{"compound": "gaseous CrOBr", "system": "name: bromooxochromium", "method": "ωB97M-V without VV10//ωB97X-D3(BJ)", "dipole moment [D]": 2.30}
{"compound": "copper–lanthanum neutral-atom pair in isolation", "system": "sign convention: + for a positive La end, state: lowest found", "method": "scalar-relativistic r2SCAN", "dipole moment (2.2 Å apart) [D]": 3.51}
{"compound": "gaseous [La(NMe2)3]2", "method": "PBE0-D3(BJ)", "dipole moment [D]": 0.04, "HOMO energy [eV]": -5.27, "computed HOMO-LUMO gap [eV]": 4.63, "zero-point energy [kJ/mol]": 1263.8, "standard entropy at 298 K [J/(mol K)]": 882, "harmonic wavenumber of the strongest infrared band [cm-1]": 2936}
{"compound": "gaseous Hf(NHMe)(OMe)3", "method": "PBE0-D3(BJ)", "dipole moment [D]": 0.32, "HOMO energy [eV]": -6.23, "computed HOMO-LUMO gap [eV]": 5.92, "zero-point energy [kJ/mol]": 464.5, "standard entropy at 298 K [J/(mol K)]": 552, "harmonic wavenumber of the strongest infrared band [cm-1]": 1225}